Computed values

tetragonal Bi2PrO4I in P4/mmm, neutral antisite Bi on the I sublattice, supercell size: 32 atoms / MS0 / electronic density of states near the Fermi level (within about 0.4 eV) 0.364 states/eV per atom / spin polarisation of the electronic states near the Fermi level 69.08 % / M_tot per cell 7.097 μ_B / largest single-site spin moment (m_max) 1.730 μ_B
tetragonal Co3FeSc4 in I4/mmm, Ga-on-Co substitution (site 1 of 2), sublattice concentration 1/12 / AM05 / electronic density of states near the Fermi level (within about 0.4 eV) 0.802 states/eV per atom
trigonal GaAgSc in P31m, Au-on-Ag substitution (next to 3 Ga and 6 Sc), sublattice concentration 1/9 / DFT (PBEsol) / electronic density of states near the Fermi level (within about 0.4 eV) 0.469 states/eV per atom
trigonal HfY2P3 in P-3m1, Er-on-Y substitution, sublattice concentration 1/8 / r2SCAN meta-GGA / electronic density of states near the Fermi level (within about 0.4 eV) 0.330 states/eV per atom / spin polarisation of the electronic states near the Fermi level -30.76 % / M_tot per cell 2.643 μ_B / largest single-site spin moment (m_max) 2.662 μ_B
MgRh2NiC in P4/mmm, neutral Mg vacancy, 30-atom cell / HSE06 hybrid DFT / electronic density of states near the Fermi level (within about 0.4 eV) 0.429 states/eV per atom
Ti2AlC in R3m, V substituting for Ti (site 1 of 2), 1 in 14 / DFT-LDA / electronic density of states near the Fermi level (within about 0.4 eV) 0.456 states/eV per atom
orthorhombic Ni2Pt3Fe in Cmmm, neutral antisite Ni on the Pt sublattice (next to 2 Fe, 6 Ni and 4 Pt), supercell size: 36 atoms / r²SCAN+rVV10 / electronic density of states near the Fermi level (within about 0.4 eV) 0.788 states/eV per atom / spin polarisation of the electronic states near the Fermi level -59.52 % / M_tot per cell 38.4 μ_B / largest single-site spin moment (m_max) 3.438 μ_B
tetragonal ZnPd2Mg in I4/mmm, neutral missing Zn atom, supercell size: 32 atoms / HSEsol / electronic density of states near the Fermi level (within about 0.4 eV) 0.206 states/eV per atom